Calculated properties

According to r²SCAN, an O atom (neighbours Ga at 1.87 Å (which has 4 O), Ga at 1.88 Å (4 O), Zn at 2.01 Å (5 O); H at 2.16 Å; 2.16 Å from the defect) at interstitial H (charge 0; as H on metal; nearest metals Zn at 1.9 Å, Ga at 1.9 Å, Ga at 2.2 Å, Ga at 2.9 Å and Zn at 2.9 Å) in a-GaZnO (Ga:Zn = 5:1) (remark: a learned potential made the glass; this form is never the stable one in HSE06) has an A_iso(¹⁷O) of -24.3 MHz, a ¹⁷O hyperfine principal value (smallest in magnitude) of -7.3 MHz, a principal value of A(¹⁷O) with the second-largest magnitude of -7.5 MHz and a principal value of A(¹⁷O) with the largest magnitude of -58.1 MHz.
At the HSE06 on r2SCAN+rVV10 geometries level, an isolated slab with 4 metal-atom layers built from bulk ferroelectric Pca21 Hf0.5Zr0.5O2 in the (011) orientation (polar axis c, Hf and Zr in alternate planes, 1×2 cell, with 1 × (O²⁻ added on the positive face and O²⁻ taken off on the negative face) per 75 Å² cell, faces named by its polarization as cut) (remark: not checked against measurements; the film left that phase as it relaxed, and what it became depends on the search) shows a surface excess energy per unit area relative to the parent crystal, averaged over both sides of 1.345 J m⁻², a ΔE_tot w.r.t. the bulk P21/c phase of 853.2 meV per cation, a per-pair energy of adding charges to the surfaces of the bare film (negative means energetically favourable) of -2.787 eV and a difference in vacuum energy level, positively poled face minus negatively poled face of 0.79 eV.
According to ωB97M-V//r2SCAN+rVV10, NH2 adsorbed on Si(100)-(2×1), with one NH2 and one H on each dimer, and every NH2 on the same side of the row (associative (non-dissociative) adsorption at 0.85 nm⁻²) (remark: not checked against measurements; at best metastable, as a reacted form is lower in r2SCAN+rVV10; a bond of the surface opens) has an adsorption energy (negative if bound) of -1.84 eV.
According to ωB97M-V//PBE0-D3(BJ), the gas-phase reaction In(OiPr)3 + H2O → In(OH)(OiPr)2 + iPrOH (remark: not checked against measurements) has a reaction enthalpy ΔH_r at T = 298 K of 6.9 kJ/mol, a Gibbs free energy of reaction at 298 K and 1 bar of -8 kJ/mol, a Gibbs free energy of reaction at 500 K and 1 bar of -20 kJ/mol and a Gibbs free energy of reaction at 700 K and 1 bar of -33 kJ/mol.
According to rev-vdW-DF2, the step in which adsorbed CH2CH and adsorbed O react to give adsorbed C2H2 and adsorbed OH on Mo(111) has a C-H separation at the saddle point for the dissociating bond of 1.47 Å, a H–O distance in the transition state, forming bond of 1.27 Å, a magnitude of the TS imaginary frequency with the slab atoms held fixed of 1525 cm^-1, a net QTAIM charge on the adsorbate in the transition state of -1.73 e and an E_ZPE(TS) − E_ZPE(IS) of -0.15 eV.
At the r2SCAN+rVV10//rev-vdW-DF2 level, the reaction Cu(dmap)2* + H* → Cu(dmap)* + Hdmap* on Al-terminated θ-CuAl2(001) (Hdmap: 1-dimethylamino-2-propanol, dmap: 1-dimethylamino-2-propoxide) (remark: the same calculation in rev-vdW-DF2 missed its lab check; an earlier saddle may be higher) shows a reaction barrier referenced to the separately adsorbed reactants of 1.15 eV.
According to HSE06, F on O's site in amorphous InGaZnO4 (at an O site originally bonded to Ga at 1.82 Å, In at 2.10 Å, In at 2.11 Å) (remark: a learned potential made the glass; not checked against measurements; one site in one model; includes a lasting rearrangement of the glass) has a transition level (+/-) below E_c of -0.86 eV.
According to rev-vdW-DF2//r2SCAN+rVV10, bis(cyclopentadienyl)ruthenium adsorbed on a full inhibitor layer of acetic acid (bound by AcOH → C2H3O2* + ½ H2; 5.6 per nm²), less one molecule per cell, on clean TiN (100) facet (lateral cell area: 1.78 nm²) (remark: not checked against measurements) has a molecular ΔE_ads (negative for binding) of -0.92 eV.